First-principles data

At the GGA-PBEsol level, a (001) film of CsAuTe (about 14 Å thick, with K for the outermost Cs) shows a calculated band gap of 1.06 eV.